Formula	Symmetry	Case	Method	Result
BaPb2Bi2	P-3m1	-	PBE+D3(BJ)	mean atomic volume 38 Å3/atom
Pb2TiCrO6	P4/mmm	-	PBE	calculated band gap 0.0 eV
Au4In3Sn	Pmm2	(010) plane strained biaxially by +1.5%	PBE	cell parameter a 3.894 Å; cell parameter along the b axis 4.233 Å; c-axis lattice parameter 10.81 Å; volumetric mass density 11.66 g/cm3; average nearest-neighbor distance ⟨dNN⟩ 2.851 Å; minimum first-shell coordination distance d_min of Sn 2.845 Å
η2-AlCu	-	+3% equibiaxial strain in (001), other strain components zero	r2SCAN	average nearest-neighbor distance ⟨dNN⟩ 2.486 Å; minimum first-shell coordination distance d_min of Al 2.428 Å; distance from Al to its farthest first-shell neighbor 3.112 Å